{"compound": "NiPdGeSi", "space_group": "P2_1/m", "system": "(001) surface plane, 18.0 Å film", "method": "DFT (PBE)", "remark": "doubtful: it includes the strain energy of another functional's geometry", "specific surface energy [J/m^2]": 1.18}